Hf on Y's site next to interstitial H in cubic Y2O3 (space group Ia-3) (charge 0, on the Y site with 6 O at 2.28 Å) was studied in DFT (r2SCAN) (remark: such values missed their lab check), where its O 1s XPS binding energy shift from the pristine host (initial-state approximation, one atom 0.9 Å away from the defect center) equals 0.23 eV, its O 1s XPS binding energy shift from the pristine host (initial-state approximation, one atom 2.4 Å away from the defect center) equals 0.33 eV, its initial-state O 1s core-level shift (CLS, binding-energy scale) from the perfect lattice for one atom in the shell 2.8 Å from the defect center, ranked 3rd of the shell's 3 site classes by decreasing value equals -0.11 eV, its initial-state O 1s core-level shift (ΔBE) from pristine bulk for one atom in the shell 2.8 Å from the defect center, ranked 2nd of the shell's 3 site classes by decreasing value equals -0.02 eV, its initial-state O 1s core-level binding-energy shift relative to the perfect crystal (single atom 2.8 Å from the defect center, highest value among 3 inequivalent sites at that distance) equals 0.36 eV and its O 1s XPS binding energy shift from the pristine host (initial-state approximation, one atom 3.3 Å away from the defect center) equals 0.35 eV. Lu on Hf's site next to Y on Hf's site in monoclinic HfO2 (space group P21/c) (charge 0) was studied in DFT (r2SCAN) (remark: such values missed their lab check), where its initial-state O 1s core-level shift (CLS, binding-energy scale) from the perfect lattice for one atom in the shell 3.1 Å from the defect center, ranked 3rd of the shell's 3 site classes by decreasing value equals -0.25 eV, its initial-state O 1s core-level shift (ΔBE) from pristine bulk for one atom in the shell 3.1 Å from the defect center, ranked 2nd of the shell's 3 site classes by decreasing value equals -0.11 eV, its initial-state O 1s core-level binding-energy shift relative to the perfect crystal (single atom 3.1 Å from the defect center, highest value among 3 inequivalent sites at that distance) equals 2.78 eV, its O 1s XPS binding energy shift from the pristine host (initial-state approximation, one atom 3.2 Å away from the defect center) equals -0.18 eV, its initial-state ΔE_B(O 1s), defective minus perfect crystal, for a single atom 3.9 Å from the defect centre (lower signed value of 2 site types there) equals -0.11 eV and its initial-state ΔE_B(O 1s) w.r.t. perfect crystal (one atom at r = 3.9 Å from defect center, higher-valued of 2 site types at this r) equals 0.05 eV. A Ti–Mg defect pair (Ti_Zr–Mg_Zr) in monoclinic zirconium oxide (defect charge of -2) was studied in DFT (r2SCAN) (remark: such values missed their lab check), where its O 1s XPS binding energy shift from the pristine host (initial-state approximation, one atom 0.6 Å away from the defect center) equals -0.18 eV, its O 1s XPS binding energy shift from the pristine host (initial-state approximation, one atom 2.3 Å away from the defect center) equals -0.14 eV, its O 1s XPS binding energy shift from the pristine host (initial-state approximation, one atom 2.4 Å away from the defect center) equals -0.72 eV, its O 1s XPS binding energy shift from the pristine host (initial-state approximation, one atom 2.5 Å away from the defect center) equals -0.14 eV, its initial-state O 1s core-level shift (CLS, binding-energy scale) from the perfect lattice for one atom in the shell 2.9 Å from the defect center, ranked 3rd of the shell's 3 site classes by decreasing value equals -0.82 eV and its initial-state O 1s core-level shift (ΔBE) from pristine bulk for one atom in the shell 2.9 Å from the defect center, ranked 2nd of the shell's 3 site classes by decreasing value equals -0.71 eV. A W–Si defect pair (W_Hf–Si_Hf) in hafnium zirconate (space group Pc) (ferroelectric orthorhombic phase with alternating (001) planes of Hf and Zr, q = +2) was studied in DFT (r2SCAN) (remark: such values missed their lab check), where its initial-state ΔE_B(O 1s) w.r.t. perfect crystal (one atom at r = 2.9 Å from defect center, higher-valued of 2 site types at this r) equals 0.74 eV, its initial-state ΔE_B(O 1s), defective minus perfect crystal, for a single atom 3.2 Å from the defect centre (lower signed value of 2 site types there) equals 0.65 eV, its initial-state ΔE_B(O 1s) w.r.t. perfect crystal (one atom at r = 3.2 Å from defect center, higher-valued of 2 site types at this r) equals 0.97 eV, its O 1s XPS binding energy shift from the pristine host (initial-state approximation, one atom 3.4 Å away from the defect center) equals 0.28 eV, its O 1s XPS binding energy shift from the pristine host (initial-state approximation, one atom 3.6 Å away from the defect center) equals 0.70 eV and its O 1s XPS binding energy shift from the pristine host (initial-state approximation, one atom 3.8 Å away from the defect center) equals 1.36 eV.